Within DFT (r2SCAN), the (1 0 1) facet of rutile-type CaCl<sub>2</sub> (d<sub>slab</sub> = 3.5 Å) is found to have a surface energy of 0.37 J/m2.
Within rev-vdW-DF2, the (1 0 0) facet of GaInPSb in Pmm2 (d<sub>slab</sub> = 6.3 Å) (remark: doubtful: it includes the strain energy of another functional's geometry) is found to have a surface energy of 0.56 J/m2.
The (11-20) surface of Ti3AgS6 in R-3 (8.8 Å film) was studied in DFT (PBEsol), where its surface energy equals 0.58 J/m2.
Within DFT (r2SCAN), the (1 0 1) facet of CuAg<sub>4</sub>Mg<sub>5</sub> in P4/mmm (d<sub>slab</sub> = 12.6 Å) is found to have a surface energy of 1.14 J/m2.